Computed values

CoIn₂Ni₂ [P3m1, trigonal] by r²SCAN (remark: doubtful) => isotropic shear modulus μ (Hill approximation) 26.83 GPa, polycrystalline Young's modulus (Hill) 74.69 GPa, elastic stiffness constant C11 158.4 GPa, elastic stiffness constant C12 119.2 GPa, elastic stiffness constant C13 76.87 GPa, elastic stiffness constant C33 177.3 GPa
BrIIn₂S₂ [Pmm2, orthorhombic] by PET-OMat-S+D3(BJ) (machine-learned potential) => isotropic shear modulus μ (Hill approximation) 16.45 GPa, polycrystalline Young's modulus (Hill) 40.61 GPa, Voigt-Reuss-Hill Poisson ratio ν_VRH 0.234
Ge₂Si₃Sn₅ [R3m, rhombohedral] by PET-OMAD-S (machine-learned potential) => isotropic shear modulus μ (Hill approximation) 21.48 GPa, polycrystalline Young's modulus (Hill) 56.56 GPa, elastic stiffness constant C11 78.58 GPa, elastic stiffness constant C12 34.00 GPa, elastic stiffness constant C13 35.33 GPa, elastic stiffness constant C33 98.44 GPa
Nb2Fe [P-3m1] by MACE-MPA-0 (machine-learned potential) => isotropic shear modulus μ (Hill approximation) 51.88 GPa, polycrystalline Young's modulus (Hill) 143.1 GPa, elastic stiffness constant C11 254.7 GPa, elastic stiffness constant C12 153.3 GPa, elastic stiffness constant C13 169.8 GPa, elastic stiffness constant C33 279.1 GPa
Al5P2Sb2As [P1] by PET-MAD-S 1.6 (machine-learned potential) => isotropic shear modulus μ (Hill approximation) 37.12 GPa, polycrystalline Young's modulus (Hill) 93.23 GPa, ω_max(Γ) of the simulation cell 399.8 cm⁻¹, mixing enthalpy with respect to C2 Al₅P₂As₃ and C2 Al₅P₂Sb₃ 12.30 meV atom⁻¹, Voigt-Reuss-Hill Poisson ratio ν_VRH 0.256, empirically predicted hardness H_V 5.606 GPa
Nb₁₀PbSi [C2/m, monoclinic] by SevenNet-0 (machine-learned potential) => isotropic shear modulus μ (Hill approximation) 15.97 GPa, polycrystalline Young's modulus (Hill) 46.39 GPa, Voigt-Reuss-Hill Poisson ratio ν_VRH 0.453, longitudinal wave speed c_L in a polycrystal 4.581 km/s, polycrystalline transverse sound velocity 1.346 km/s, elastic Debye temperature θ_D 173.4 K
AlGa₂In₃Sb₆ [Pmm2, orthorhombic] by PBEsol => isotropic shear modulus μ (Hill approximation) 22.93 GPa, polycrystalline Young's modulus (Hill) 58.86 GPa, Voigt-Reuss-Hill Poisson ratio ν_VRH 0.283, empirically predicted hardness H_V 3.463 GPa, longitudinal wave speed c_L in a polycrystal 3.740 km/s, polycrystalline transverse sound velocity 2.057 km/s
NaRhS2 [P-3m1] by PET-MAD-S 1.6 (machine-learned potential) => isotropic shear modulus μ (Hill approximation) 40.23 GPa, polycrystalline Young's modulus (Hill) 101.8 GPa, elastic stiffness constant C11 145.3 GPa, elastic stiffness constant C12 50.51 GPa, elastic stiffness constant C13 39.21 GPa, elastic stiffness constant C33 109.6 GPa
AuH₂Li [R-3m, rhombohedral] by MACE-MPA-0 (machine-learned potential) => isotropic shear modulus μ (Hill approximation) 17.38 GPa, polycrystalline Young's modulus (Hill) 43.37 GPa, elastic stiffness constant C11 37.68 GPa, elastic stiffness constant C12 14.34 GPa, elastic stiffness constant C13 19.79 GPa, elastic stiffness constant C33 102.9 GPa
AgCdNaS₄Sn [I-4, tetragonal] by PBEsol => isotropic shear modulus μ (Hill approximation) 12.61 GPa, polycrystalline Young's modulus (Hill) 34.74 GPa, elastic stiffness constant C11 54.22 GPa, elastic stiffness constant C12 43.32 GPa, elastic stiffness constant C13 41.25 GPa
BiIn₆SbTe₄ [C2/m, monoclinic] by PET-OMAD-S (machine-learned potential) => isotropic shear modulus μ (Hill approximation) 17.79 GPa, polycrystalline Young's modulus (Hill) 47.28 GPa, ω_max(Γ) of the simulation cell 120.3 cm⁻¹, mixing enthalpy with respect to P-3m1 In₃SbTe₂ and P-3m1 In₃BiTe₂ 0.564 meV atom⁻¹, Voigt-Reuss-Hill Poisson ratio ν_VRH 0.329, longitudinal wave speed c_L in a polycrystal 3.080 km/s
Zn2GaBiO6 [R3] by SevenNet-0 (machine-learned potential) => isotropic shear modulus μ (Hill approximation) 48.50 GPa, polycrystalline Young's modulus (Hill) 131.4 GPa, elastic stiffness constant C11 244.4 GPa, elastic stiffness constant C12 135.5 GPa, elastic stiffness constant C13 101.6 GPa, elastic stiffness constant C33 203.4 GPa
Cd2HgZnTe4 [Pm] by PBEsol => isotropic shear modulus μ (Hill approximation) 15.78 GPa, polycrystalline Young's modulus (Hill) 42.19 GPa, ω_max(Γ) of the simulation cell 165.5 cm⁻¹, mixing enthalpy with respect to Amm2 Cd₃ZnTe₄ and Amm2 Hg₃ZnTe₄ 1.341 meV atom⁻¹, Voigt-Reuss-Hill Poisson ratio ν_VRH 0.337, longitudinal wave speed c_L in a polycrystal 3.173 km/s
IrAuSn4 [P4/mmm] by PET-OMat-S (machine-learned potential) => isotropic shear modulus μ (Hill approximation) 15.86 GPa, polycrystalline Young's modulus (Hill) 44.56 GPa, elastic stiffness constant C11 98.89 GPa, elastic stiffness constant C12 76.18 GPa, elastic stiffness constant C13 63.03 GPa, elastic stiffness constant C33 99.35 GPa
HgRb₂Se [Fm-3m, cubic] by vdW-DF2 => isotropic shear modulus μ (Hill approximation) 9.13 GPa, polycrystalline Young's modulus (Hill) 23.66 GPa, elastic stiffness constant C11 29.33 GPa, elastic stiffness constant C12 14.36 GPa, elastic stiffness constant C44 10.42 GPa
Hf₃S₄SeTe [P1, triclinic] by PET-OMat-S+D3(BJ) (machine-learned potential) => isotropic shear modulus μ (Hill approximation) 25.24 GPa, polycrystalline Young's modulus (Hill) 60.25 GPa, ω_max(Γ) of the simulation cell 311.4 cm⁻¹, mixing enthalpy with respect to R3 Hf₃Se₅Te and R3 Hf₃S₅Te 0.744 meV atom⁻¹, Voigt-Reuss-Hill Poisson ratio ν_VRH 0.194
Pd₂ZnZr [I4/mmm, tetragonal] by MACE-MPA-0 (machine-learned potential) => isotropic shear modulus μ (Hill approximation) 43.47 GPa, polycrystalline Young's modulus (Hill) 118.2 GPa, elastic stiffness constant C11 167.4 GPa, elastic stiffness constant C12 113.5 GPa, elastic stiffness constant C13 131.5 GPa, elastic stiffness constant C33 187.8 GPa
AlGaInSb₃ [Pmm2, orthorhombic] by PBEsol => isotropic shear modulus μ (Hill approximation) 26.37 GPa, polycrystalline Young's modulus (Hill) 67.13 GPa, Voigt-Reuss-Hill Poisson ratio ν_VRH 0.273, empirically predicted hardness H_V 3.982 GPa, longitudinal wave speed c_L in a polycrystal 4.026 km/s
Cu₄SSe₅Zr₂ [Cm, monoclinic] by PET-OMAD-S+D3(BJ) (machine-learned potential) => isotropic shear modulus μ (Hill approximation) 29.60 GPa, polycrystalline Young's modulus (Hill) 77.35 GPa, ω_max(Γ) of the simulation cell 316.6 cm⁻¹, mixing enthalpy with respect to C2/m Cu₂ZrS₃ and C2/m Cu₂ZrSe₃ 2.600 meV atom⁻¹, Voigt-Reuss-Hill Poisson ratio ν_VRH 0.306, longitudinal wave speed c_L in a polycrystal 4.060 km/s
AgF₈LaSr₂ [I4/mmm, tetragonal] by PET-MAD-S 1.6 (machine-learned potential) => isotropic shear modulus μ (Hill approximation) 29.13 GPa, polycrystalline Young's modulus (Hill) 77.00 GPa, elastic stiffness constant C11 108.5 GPa, elastic stiffness constant C12 51.15 GPa, elastic stiffness constant C13 51.68 GPa, elastic stiffness constant C33 123.5 GPa
AlRh₇ [Fm-3m, cubic] by PET-OMat-S (machine-learned potential) => isotropic shear modulus μ (Hill approximation) 122.3 GPa, polycrystalline Young's modulus (Hill) 311.2 GPa, elastic stiffness constant C11 340.0 GPa, elastic stiffness constant C12 171.1 GPa, elastic stiffness constant C44 156.9 GPa, Voigt-Reuss-Hill Poisson ratio ν_VRH 0.272
BrNaO₆Pd [P312, trigonal] by LDA => isotropic shear modulus μ (Hill approximation) 39.95 GPa, polycrystalline Young's modulus (Hill) 101.9 GPa, elastic stiffness constant C11 240.0 GPa, elastic stiffness constant C12 108.9 GPa, elastic stiffness constant C13 30.01 GPa
Al₂MnTl [I4/mmm, tetragonal] by PET-OMat-S (machine-learned potential) (remark: not the ground state) => isotropic shear modulus μ (Hill approximation) 20.43 GPa, polycrystalline Young's modulus (Hill) 48.27 GPa, elastic stiffness constant C11 67.56 GPa, elastic stiffness constant C12 22.30 GPa, elastic stiffness constant C13 -7.35 GPa, elastic stiffness constant C33 78.14 GPa
Cd₂MgSe₄Zn [P3m1, trigonal] by PET-MAD-S 1.6 (machine-learned potential) => isotropic shear modulus μ (Hill approximation) 18.36 GPa, polycrystalline Young's modulus (Hill) 49.09 GPa, elastic stiffness constant C11 74.50 GPa, elastic stiffness constant C12 38.63 GPa, elastic stiffness constant C13 33.98 GPa, elastic stiffness constant C33 89.58 GPa